DFT results

Ir self-diffusion along the Σ9 (221)[1-10] symmetric tilt grain boundary in fcc Ir
functional: r2SCAN meta-GGA
remark: this method missed its lab check
VFE of Ir: 1.35 eV
energy required to form an Ir self-interstitial: 2.77 eV

Ir self-diffusion along the coincidence interface of Ir(111) with TiN(001), near-coincidence 16:11 cell, rotated through 4.3°, TiN layer under 3.6% and 0.3% in-plane strain
functional: r2SCAN meta-GGA
remark: this method missed its lab check; an idealized interface
VFE of Ir: 1.14 eV
energy required to form an Ir self-interstitial: 3.79 eV

Ir self-diffusion along the coincidence interface of Ir(111) with two sheets of graphene, 13:16 interface supercell, layers twisted by 13.9°, graphene lattice strained -0.5% and -0.5%
functional: r2SCAN+rVV10
remark: the same calculation in r2SCAN missed its lab check; an idealized interface
VFE of Ir: 1.22 eV
energy required to form an Ir self-interstitial: 1.12 eV